DFT results

According to r2SCAN, monoclinic TaNb₂Si₃Ge₃ in C2, no. 5 has a mean distance from the Ta site to its 10 nearest neighbours of 2.751 Å.
At the r²SCAN+rVV10 level, monoclinic ZrTaNi₄Te₆ in Pm, no. 6 shows a mean distance from the Ta site to its 10 nearest neighbours of 2.797 Å.
According to r2SCAN, Nb2TaSiGe5 in C2 has a mean distance from the Ta site to its 10 nearest neighbours of 2.781 Å.